First-principles data

| formula | symmetry | case | method | result |
|---|---|---|---|---|
| Ti3VO6 | Pm | neutral O vacancy (site 6 of 6), 30-atom cell | DFT-r2SCAN | DOS near EF (about ±0.4 eV) 0.350 states/eV per atom; spin polarisation of the electronic states near the Fermi level -16.97 %; total spin moment per cell 2.834 μ_B; maximum site-projected spin moment 1.592 μ_B |
| Ba2Sr3InGa5 | P-6m2 | - | DFT-r2SCAN | DOS near EF (about ±0.4 eV) 0.551 states/eV per atom |
| Mg3Y3CuZnGa | P3 | neutral Ga antisite on the Y site, 27-atom cell | DFT-HSE06 | DOS near EF (about ±0.4 eV) 0.529 states/eV per atom |
| ZrTaC2 | R-3m | - | DFT (LDA) | DOS near EF (about ±0.4 eV) 0.275 states/eV per atom |
| Sc5PSe4 | I4/m | Se-site Br, 1 in 12 | r2SCAN+SOC | DOS near EF (about ±0.4 eV) 0.479 states/eV per atom |
| MgScCu2 | Fm-3m | Mg-site Sn, 1 in 8 | DFT-PBEsol | DOS near EF (about ±0.4 eV) 0.573 states/eV per atom |
| Ti3Sn | Pm-3m | Ti-site As, 1 in 24 | optB88-vdW | DOS near EF (about ±0.4 eV) 1.367 states/eV per atom |
| Ti6ZnSn | P4/mmm | - | DFT-HSE06 | DOS near EF (about ±0.4 eV) 0.812 states/eV per atom |
| Pd7Cu3 | C2/m | neutral Pd vacancy (site 2 of 4), 30-atom cell | r2SCAN+SOC | DOS near EF (about ±0.4 eV) 0.984 states/eV per atom |
| SrAgSi | I-4m2 | - | DFT-r2SCAN | DOS near EF (about ±0.4 eV) 0.526 states/eV per atom |
| Mg4Co | C2/c | Co-site Ni, 1 in 6 | DFT (LDA) | DOS near EF (about ±0.4 eV) 0.598 states/eV per atom; spin polarisation of the electronic states near the Fermi level -27.97 %; total spin moment per cell 3.817 μ_B; maximum site-projected spin moment 0.926 μ_B |
| tungsten hemiboride (W2B) | I4/mcm | B-site Se, 1 in 8 | DFT-HSE06 | DOS near EF (about ±0.4 eV) 0.422 states/eV per atom |